Task: estimate the HSE06 result for gallium on the aluminum site (site 1 of 6) in ordered Ta₀.₂₅Nb₀.₇₅Al₃ [P2/m, no. 10] (1 in 24).
Answer: average DOS within approximately ±0.4 eV of the Fermi level 0.120 states/eV per atom

Q: What does r2SCAN+D3(BJ) give for IrNi3Se8 [P-3m1]?
A: The average DOS within approximately ±0.4 eV of the Fermi level is 0.392 states/eV per atom.

Task: estimate the HSEsol result for calcium on the strontium site (site 2 of 2) in BaSr₂Cu [R3m, no. 160] (1 in 14).
Answer: average DOS within approximately ±0.4 eV of the Fermi level 0.862 states/eV per atom

Q: What does BEEF-vdW give for gold on the iridium site in YTiNbIr₂ [I4̄m2, no. 119] (1 in 10)?
A: The average DOS within approximately ±0.4 eV of the Fermi level is 0.726 states/eV per atom.

Task: estimate the r2SCAN+D3(BJ) result for a neutral native nitrogen interstitial in Hf₄ZrTiN₆ [P3, no. 143] (36-atom cell).
Answer: average DOS within approximately ±0.4 eV of the Fermi level 0.246 states/eV per atom

Q: What does HSE12s give for a neutral tin monovacancy (next to 1 Ge and 3 Sn) in Sn₅SiGe₆ [P1, no. 1] (24-atom cell)?
A: The average DOS within approximately ±0.4 eV of the Fermi level is 0.216 states/eV per atom.

Task: estimate the r2SCAN result for neutral hydrogen in an interstitial position in Y₅S₆ [C2/m, no. 12] (33-atom cell).
Answer: average DOS within approximately ±0.4 eV of the Fermi level 0.316 states/eV per atom

Q: What does SOGGA give for platinum on the ruthenium site (site 1 of 2) in Ru₃Rh₂CoAl₆ [C2/m, no. 12] (1 in 6)?
A: The average DOS within approximately ±0.4 eV of the Fermi level is 0.304 states/eV per atom.

Task: estimate the vdW-DF-C09 result for a neutral Zn vacancy (11-fold site) in Sr2Ca2Zn3 [R-3m] (28-atom cell).
Answer: average DOS within approximately ±0.4 eV of the Fermi level 0.737 states/eV per atom

Q: What does HSE06 give for a neutral gallium-on-platinum antisite in Mg₃Pt₂PdGa₃ [P31m, no. 157] (27-atom cell)?
A: The average DOS within approximately ±0.4 eV of the Fermi level is 0.291 states/eV per atom.

Task: estimate the PBEsol result for silver on the platinum site in PdPtSn [P6̄2m, no. 189] (1 in 9).
Answer: average DOS within approximately ±0.4 eV of the Fermi level 0.265 states/eV per atom

Q: What does HSE12s give for tantalum on the vanadium site in AlB2-type VB₂ (1 in 8)?
A: The average DOS within approximately ±0.4 eV of the Fermi level is 0.283 states/eV per atom.

Task: estimate the rev-vdW-DF2 result for a neutral iridium monovacancy (site 2 of 2) in Ir₂Ni [Pnma, no. 62] (24-atom cell).
Answer: average DOS within approximately ±0.4 eV of the Fermi level 1.376 states/eV per atom

Q: What does vdW-DF-cx give for Au3InSbBi [P21/m]?
A: The average DOS within approximately ±0.4 eV of the Fermi level is 0.429 states/eV per atom.

Task: estimate the optB86b-vdW result for Ti₄Rh₃ [R3̄, no. 148].
Answer: average DOS within approximately ±0.4 eV of the Fermi level 1.109 states/eV per atom

Q: What does r2SCAN+rVV10 give for TaNb2WSe8 [Pmm2]?
A: The average DOS within approximately ±0.4 eV of the Fermi level is 0.532 states/eV per atom.